Calculated properties

Formula  Space group  System  Theory  Remark  E$_{surf}$ [J/m^2]  experimental value
corundum-type In$_2$O$_3$ (0001)  R-3c, #167  t$_{film}$ = 14.5 Å  DFT (PBEsol)  -  1.21  -
CoGe$_2$Ni (1 0 0)  Pmn2$_1$, #31  t$_{film}$ = 3.4 Å  DFT (PBE)  -  1.27  -
Ge$_2$PdPt (0 1 0)  Pmn2$_1$, #31  t$_{film}$ = 5.7 Å  DFT (PBEsol)  -  1.52  -
C$_3$Ge$_2$Si$_5$ (1 0 0)  C2, #5  t$_{film}$ = 7.6 Å  DFT (PBE)  doubtful: it includes the strain energy of another functional's geometry  1.49  -
AlAs$_2$Ga$_2$Sb (0 1 0)  Imm2, #44  t$_{film}$ = 6.3 Å  CHGNet 0.3.0 (machine-learned potential)  -  0.29  -
ordered TaAs$_{0.5}$P$_{0.5}$ (0 1 0)  Imm2, #44  t$_{film}$ = 5.1 Å  DFT (PBE)  -  2.57  -
Sn2GeSi  Cm  (010) surface, 11.0 Å film  revPBE  -  0.39  -
Al$_3$NiPtTi (0 1 0)  Amm2, #38  t$_{film}$ = 3.9 Å  PET-OMat-S (machine-learned potential)  -  1.52  -
CGe$_3$ (11-20)  P6$_3$mc, #186  t$_{film}$ = 5.5 Å  PET-OMAD-S (machine-learned potential)  -  0.81  -
KSbSe$_2$ (0 0 1)  P2/c, #13  t$_{film}$ = 12.5 Å  DFT (PBE)  -  0.12  -
AlAs$_4$In$_4$P (11-20)  R3m, #160  t$_{film}$ = 8.6 Å  DFT (PBE)  -  0.48  -
GdNiSi (1 0 0)  P4/nmm, #129  t$_{film}$ = 4.0 Å  PET-OMat-S (machine-learned potential)  -  1.16  -
Co2AgCu2  C2/m  (001) surface, 4.3 Å film  MACE-MPA-0 (machine-learned potential)  -  2.49  -
ilmenite-type MgSnO3  R-3  (11-20) surface, 7.9 Å film  DFT (PBEsol)  -  1.60  -
L21 MnNi$_2$Si (1 1 0)  -  t$_{film}$ = 8.1 Å  DFT (PBE)  -  1.50  -
Ge$_2$MoSi$_2$W (0 1 0)  Amm2, #38  t$_{film}$ = 4.6 Å  DFT (PBE)  -  1.81  -
CdZn2S2Se  Imm2  (100) surface, 8.0 Å film  SevenNet-0 (machine-learned potential)  -  0.34  -
hcp Ag (0001)  -  t$_{film}$ = 9.4 Å  SCC-DFTB (tight binding)  -  1.09  Ag (Fm-3m): mean surface energy 1.13 J/m² (solid-vapor)
TaW (1 1 0)  Pm-3m, #221  t$_{film}$ = 6.9 Å  DFT (LDA)  doubtful: it includes the strain energy of another functional's geometry  3.38  -
alpha-CrO$_4$Sr$_2$ (0 0 1)  I4/mmm, #139  t$_{film}$ = 19.1 Å  DFT (r2SCAN)  doubtful: it includes the strain energy of another functional's geometry  0.70  -
Al$_2$As$_3$B (11-20)  P3m1, #156  t$_{film}$ = 7.7 Å  PW91  doubtful: it includes the strain energy of another functional's geometry  0.58  -
erlichmanite (OsS$_2$)  -  (0 0 1) facet, t$_{film}$ = 5.7 Å  DFT (PBE)  -  1.31  -
ZrO2  Pca21  (100) surface, 7.9 Å film  DFT (r2SCAN)  doubtful: it includes the strain energy of another functional's geometry  1.41  ZrO2 (monoclinic, P21/c): mean surface energy 1.9 J/m² (surface enthalpy, derived from experimental data)
Lu$_2$N$_5$Sc$_3$ (0 1 0)  Immm, #71  t$_{film}$ = 9.2 Å  PET-OMAD-S+D3(BJ) (machine-learned potential)  -  1.83  -